Calculated properties

Crystal  Symmetry  Case  Method  Remark  Result
O_i near the a-HfO<sub>2</sub>/a-InGaZnO<sub>4</sub> interface  -  1.1 Å into the amorphous HfO2 from interface 2, bonded to 1 Hf + 1 O + 1 Zn at charge +2, bonded to 3 Hf at charge -2  HSE06  one site in one model; this method missed its lab check  isotropic hyperfine coupling constant A<sub>iso</sub> of the 17O nucleus with the most spin density, charge state -1 -54.6 MHz
clean (110) surface of GaSb  -  reaction Al(CH3)3(g) → Al(CH3)2* + CH3* (dissociative adsorption; Al(CH3)2 goes to the Sb atom and CH3 to the Ga atom) at two bonded surface atoms (bare Ga and bare Sb), 1.58 nm² slab cell  rev-vdW-DF2//r2SCAN+rVV10  r2SCAN+rVV10 missed its lab check on barriers  activation barrier from the adsorbed state 0.15 eV; saddle-point energy relative to the separated reactants -0.42 eV; reverse barrier 0.41 eV; overall activation energy, largest rise from any state to a later one 0.15 eV
hydroxyl-covered monoclinic HfO<sub>2</sub>(-111) with OH densities of 2.3 nm⁻² (terminal) and 2.3 nm⁻² (bridging)  -  surface Hf atom (bonded to 6 O, and to O of the adsorbate; 1.9 Å below the adsorbate-free surface's top heavy atom; one of 2 alike) beside intact adsorbed 2,2,6,6-tetramethyl-3,5-heptanedione (enol), 0.57 nm⁻² coverage  r2SCAN ΔSCF on r2SCAN+rVV10 geometries  its lab check passed, but had no case like this; its calibration, in a metal, may not carry over; at best metastable, as a reacted form is lower; less sure for a transition metal in a compound  Hf 4f7/2 binding energy (referenced to the vacuum level of the adsorbate-free surface, calibrated to one measured line) 21.47 eV
titanium monoaluminide (TiAl)  P4/mmm  freestanding (110) thin film (t = 1.83 nm), orientation relative to the four-atom cell axes, 13 atomic planes with aluminum as the outermost plane on each side  r²SCAN  this method missed its lab check on elements' work functions; magnetic here, unlike the bulk, perhaps spuriously  Φ 4.15 eV
additional He atom in a-WN  -  in one cell, at the highest saddle of the easiest endless path, with nearby atoms W 1.76, N 1.79, N 2.05 Å away  r²SCAN  a learned potential made the glass; no mode is imaginary here, as the unstable one also moves the host  vibrational frequency ν<sub>min</sub> of He (lowest of 3 modes, fixed host) 344 1/cm; median of the three helium vibration frequencies in the frozen-host approximation 697 1/cm; vibrational frequency ν<sub>max</sub> of He (highest of 3 modes, fixed host) 1300 1/cm
amorphous ternary oxide containing indium and gallium in a mole ratio of 1 to 5  -  O atom (bonded to 3 Ga at 1.82 to 1.90 Å) (the lower in coupling of 2 such), sample 4, generated by quenching, no defect introduced  LAK on r2SCAN geometries  such values missed their lab check; a learned potential made the glass  ¹⁷O QCC (C_Q) 3.53 MHz
carbon (C)  Fd-3m  complex of an oxygen substitutional and a magnesium substitutional (O<sub>C</sub>–Mg<sub>C</sub>), charge 0, spin 1, about Cs symmetry, nucleus: C with 4 C at 1.53 to 1.55 Å, 6.61 Å from the atom with the most spin  PBEsol on HSE06 geometries  the ground state is unsure  carbon-13 contact hyperfine coupling 10.0 MHz; axial component b of the carbon-13 hyperfine tensor (A∥ = a + 2b) 1.91 MHz; Voronoi atomic spin population ρ 0.029 electrons
amorphous ternary oxide containing indium and zinc in a mole ratio of 1 to 2  -  O atom (bonded to 4 Zn; to 3 Zn without the defect; 3.94 Å from the defect) at an O vacancy with one H 4.2 Å away (charge -1; as H on metal; the missing O was bonded to 2 In and 2 Zn; the metals nearest to the vacant site are In at 1.6 Å, Zn at 2.0 Å, Zn at 2.5 Å, In at 3.1 Å and Zn at 3.3 Å)  r²SCAN  not checked against measurements; a learned potential made the glass; it may ionize in a larger cell; metals trap two of the electrons, and in HSE06 such forms are almost never as stable as charge +1; without the cell's charged background, about 0.2 eV higher per unit of positive charge; with the core hole its sign may differ  initial-state oxygen 1s core-electron binding energy minus its mean value in the film without defects -0.12 eV; O 1s binding energy shift in the initial-state approximation, relative to the same atom without the defect 0.27 eV
additional O atom in a-Ni<sub>50</sub>Ta<sub>50</sub>  -  one cell, deepest site, neighbors: Ta (2.05 Å), Ta (2.06 Å), Ta (2.06 Å), Ta (2.07 Å), ZPE excluded  PBEsol on rescaled r2SCAN geometries  not checked against measurements; a learned potential made the glass  solution energy per atom at the most stable site relative to triplet O<sub>2</sub> gas -3.76 eV
interstitial O near the interface of amorphous HfO2 on amorphous In2O3  -  2.5 Å into the amorphous HfO2 from interface 1, bonded to 2 Hf + 1 O at charge +2, bonded to 3 Hf at charge -2  r²SCAN  one site in one model; includes a wider rearrangement of the stack; the defect moves or rebonds away from this site; not converged with the cell's size; its depth differs with its charge; the same calculation in HSE06 missed its lab check  thermodynamic charge-state transition energy (+2/-2) measured from the valence band top of amorphous In<sub>2</sub>O<sub>3</sub> 0.27 eV
Al(111) (clean surface)  -  ordered monolayer of the phosphonic acid C8H19O3P (R-PO(OH)2 → RPO3H* + ½ H2, R = octyl), 4.15 molecules/nm², 2 per cell  optB88-vdW on rev-vdW-DF2 geometries  not checked against measurements; noisy by about 0.05 eV  substrate workfunction (WF) before SAM deposition 4.21 eV
Zr replacing Al at the (112)[1-10] STGB in θ-CuAl<sub>2</sub>  -  Al substitutional site, 2.8 Å off the boundary plane, 1 solute/0.83 nm²  r²SCAN  not checked against measurements  E<sub>seg</sub> vs. substitutional solute in bulk CuAl<sub>2</sub> (E<sub>seg</sub> < 0: segregation favored) -0.25 eV
Cl-substituted CdTe (F-43m, 3.12% Cl occupancy on the Te site, 4.5×10²⁰ cm⁻³)  -  periodic impurity array (q = 0), undoped r2SCAN+rVV10 latt. params., w/o SOC  r²SCAN  not checked against measurements; the sampled k-points may miss some valleys  Fermi level position above the CBM (pristine host, same electron density, compensating jellium) 1.006 eV
amorphous indium scandium oxide (In:Sc = 5:1 in atomic ratio) with interstitial hydrogen  -  site-averaged value  r²SCAN  a learned potential made the glass; not checked against measurements; in r2SCAN it would probably ionise first at some sites  minimum single-hop migration barrier of H among metal sites, q = -1 0.82 eV
amorphous ternary oxide containing gallium and zinc in a mole ratio of 1 to 2  -  Zn atom (bonded to 4 O at 1.96 to 2.01 Å), sample 3, generated by quenching, no defect introduced  r2SCAN with semicore states  such values missed their lab check; a learned potential made the glass; the sign means little, as η is near 1  ⁶⁷Zn NQCC (C_Q) -5.0 MHz
Ge(100)-(2×1):H,OH with one of each on every dimer and all OH along the same edge of the row  -  C atom (in C4H13N2Si; bonded to 3 H and N; one of 4 alike) of the adsorbed product of the step O-H* + SiH(NMe2)3 → O-SiH(NMe2)2* + HNMe2, 0.78 nm⁻² coverage  r2SCAN ΔSCF on r2SCAN+rVV10 geometries  its lab check passed, but had no case like this; the product may have lower forms  C 1s binding energy (referenced to the vacuum level of the adsorbate-free surface, calibrated to one measured line) 290.59 eV
Ta<sub>4</sub>N<sub>3</sub>  I4/mmm  interstitial aluminum diffusion, NaCl-derived structure with ordered structural vacancies  r²SCAN  not checked against measurements; the ideal crystal is unstable in this method  migration energy in the (001) plane 2.83 eV; upper bound on the 3D migration barrier 4.06 eV; solution energy at the highest saddle point, relative to bulk Al 8.87 eV
otherwise H-covered Si0.75Ge0.25(001)-2×1  -  reaction Ge2H6(g) → GeH3* + GeH3* (dissociative adsorption) at the two atoms of one dimer (bare Si and bare Si), 2.41 nm² cell  transition-state theory on r2SCAN+rVV10  this method missed its lab check on barriers; a lower path may exist; a structure isn't fully relaxed; one random arrangement of the alloy  log10 of the gas-surface reaction rate in s⁻¹ per free site at a reactant gas pressure of 1 Torr and 400 °C -0.5; log10 of the gas-surface reaction rate in s⁻¹ per free site at a reactant gas pressure of 1 Torr and 600 °C 0.2; log10 of the gas-surface reaction rate in s⁻¹ per free site at a reactant gas pressure of 1 Torr and 800 °C 0.7; log10 of the gas-surface reaction rate in s⁻¹ per free site at a reactant gas pressure of 1 Torr and 1000 °C 1.1; base-10 logarithm of the rate constant (s⁻¹) at 400 °C, with the adsorbed state as the initial state 7.1; base-10 logarithm of the rate constant (s⁻¹) at 600 °C, with the adsorbed state as the initial state 8.6
Zn substituting for Ni at the (011) twin boundary in MnP-type NiSi  -  1.51 solute atoms per nm²  LAK + Landauer transport  the same calculation in r2SCAN missed its lab check on pure metals' clean boundaries; may not be converged  solute-induced increase in specific grain boundary resistance -0.12 fΩ m²; resistance-area product 1.76 fΩ m²; average probability of electron reflection 49.7 %; specific Landauer conductance (per unit area) 0.2815 ×10¹⁵ S/m²
gaseous B(OH)  -  name: hydroxoboron  binary-encounter-Bethe (BEB) theory on G0W0 levels//ωB97X-D3(BJ)  not checked against measurements  Maxwellian electron-impact ionization rate coefficient at T<sub>e</sub> = 2 eV 1.4e-16 m³/s; Maxwellian electron-impact ionization rate coefficient at T<sub>e</sub> = 3 eV 9.8e-16 m³/s; Maxwellian electron-impact ionization rate coefficient at T<sub>e</sub> = 5 eV 5.7e-15 m³/s; Maxwellian electron-impact ionization rate coefficient at T<sub>e</sub> = 10 eV 2.8e-14 m³/s
Ti2AlN  P63/mmc  MAX-phase structure, in shear on (0001) along [2-1-10], other stresses relaxed  RPBE  not checked against measurements  engineering shear strain at peak shear stress 15.2 %
bare (110)-oriented Mo  -  band of the C-O stretch of O bonded to C and Mo (one mode per cell) at the reacting site after the step W(CO)6 → W(CO)5* + CO*, lateral cell size 1.1 nm²  rev-vdW-DF2  not checked against measurements; the product may have lower forms  IR intensity per cell with the field normal to the surface 5.9 km/mol
freestanding (101)-oriented tetragonal ZrO<sub>2</sub> (P42/nmc) thin film with a thickness of 6 cation layers  -  1 Nb on Zr sites and 1 N on O sites per 45 Å² cell, outermost cation layer, unterminated, Miller indices referred to a 3.6 × 3.6 × 5.2 Å cell  PBEsol on r2SCAN+rVV10 geometries  not checked against measurements  Nb dopant solution energy vs. monoclinic NbON taken in and monoclinic ZrO<sub>2</sub> expelled 0.341 eV per Nb; change in the vacuum level difference across the slab relative to the undoped slab (surface closer to the dopants minus surface farther away) -0.10 eV
Si(100)-(2×1), with one H on each dimer atom  -  etch step (*Si)2(*SiH)SiH + F2(g) → (*Si)2SiHF + *SiHF (F2 breaking the Si-Si dimer bond; biaxially strained by -2%), 1.14 nm² cell  rev-vdW-DF2//r2SCAN+rVV10  not checked against measurements; the molecule's second half may instead land elsewhere or escape  ΔE (separated reactants → product) -7.41 eV
uncovered Cu(110) substrate  -  one impact of a neutral 25 eV Ar atom, normally incident, aimed 1.25 Å from a top-layer Cu atom and 1.01 Å from one 1.1 Å deep, substrate temperature 0 K, depths relative to the highest substrate atom, negative above it  r2SCAN molecular dynamics  one trajectory, not a mean  slab kinetic energy at 1.2 fs 0.00 eV; slab kinetic energy at 7.1 fs 0.00 eV; slab kinetic energy at 13 fs 0.00 eV; slab kinetic energy at 19 fs 0.00 eV; slab kinetic energy at 25.1 fs 0.12 eV; slab kinetic energy at 32.3 fs 2.88 eV
the reaction Rh(acac)(cod)* + O* → Rh(acac)* + cyclo[CH(O)CH2CH2CHCHCH2CH2CH]* on Rh(111) precovered with 7.6 O per nm²  -  1.57 nm² cell, acac: acetylacetonate, cod: 1,5-cyclooctadiene  harmonic transition-state theory on optB88-vdW//rev-vdW-DF2  the same calculation in rev-vdW-DF2 missed its lab check on clean surfaces' barriers; the layer rearranges into a higher form than its reference, and a lower one may exist; the layer has a lower arrangement that the search missed; the barrier may be too high, as the path starts above the reactants' lowest state; the search may have missed a lower arrangement of the layer; the barrier may be too low, as DFT didn't follow the whole path; DFT didn't follow the whole path; may be too fast, as any rise to the separated fragments isn't counted  log₁₀(k<sub>1</sub>/s⁻¹), forward step, per site with θ = 1 for each adsorbed reactant, T = 200 °C -30.2; log₁₀(k<sub>1</sub>/s⁻¹), forward step, per site with θ = 1 for each adsorbed reactant, T = 300 °C -22.9; log₁₀(k<sub>1</sub>/s⁻¹), forward step, per site with θ = 1 for each adsorbed reactant, T = 400 °C -17.8
second transition state in the aqueous cleavage of the Si-Si bond of SiH(SiH3)(OH)-SiH3 (a cluster model of silicon) by OH⁻ with N(CH3)4⁺  -  3 further explicit waters, etchant at 1 mol/L, its parts already together, associative path; at this point: Si-Si breaks  ωB97M-V/SMD//B3LYP-D4  -  Wiberg index of the scissile Si–Si bond to the leaving group 0.32; intrinsic atomic orbital partial charge on the central silicon atom 1.10 e; partial charge on the leaving silicon from intrinsic atomic orbital analysis -0.18 e
Ce-alloyed polar Pca2₁ HfO<sub>2</sub> with Ce on 12.5% of cation sites  -  lattice-matched to the polar phase's (001) plane under 0% biaxial strain, own minimum-energy orientation, cation disorder from a single Hf<sub>28</sub>Ce<sub>4</sub>O<sub>64</sub> SQS  HSE06 on r2SCAN+rVV10 geometries  not checked against measurements  highest occupied state relative to that of the polar Pca2_1 film (anion alignment) 0.00 eV; ΔE<sub>C</sub> relative to the polar Pca21 film (aligned at the anions) 0.00 eV
monolayer SnSSe on monolayer HfSe<sub>2</sub>, Se-Sn-S from the bottom, in the stacking halfway between AbC AcB and AbC BaC  -  site letters run upward, cations lowercase and anions uppercase, layers constrained to equal in-plane lattice constants  HSE06-D3(BJ) on r2SCAN+rVV10 geometries  not checked against measurements  potential step (top vacuum minus bottom vacuum) -317.1 mV
Ni(C2H5)Cl adsorbed on Al-terminated Ni2Al3(10-11)  -  -  r2SCAN+rVV10//rev-vdW-DF2  the same calculation in rev-vdW-DF2 missed its lab check  formation energy relative to Ni(s), CH<sub>4</sub>(g), HCl(g) and H<sub>2</sub>(g) -1.42 eV
single H atom on free-standing monolayer 1H-WS<sub>2</sub> with two S vacancies, one per face, as close together as possible  -  at the top of the permeation barrier  RPBE-D3(0) on r2SCAN+rVV10 geometries  -  total spin moment M<sub>s</sub> 1 Bohr magnetons
gallium monoarsenide (GaAs)  -  complex of zinc replacing gallium and selenium replacing arsenic (Zn<sub>Ga</sub>–Se<sub>As</sub>), charge 0, atom: Zn with 3 As at 2.42 Å and 1 Se at 2.58 Å, part of the defect  r2SCAN ΔSCF  such values missed their lab check, which had only other elements; one k-point can split like atoms by about 0.3 eV  Zn 2p core-level shift with respect to Zn_Ga in the -1 charge state 0.50 eV; initial-state contribution to the Zn 2p core-level shift relative to substitutional Zn on the Ga site in charge state -1 0.39 eV; core-hole screening contribution to the Zn 2p binding-energy shift with respect to substitutional Zn_Ga with charge -1 0.11 eV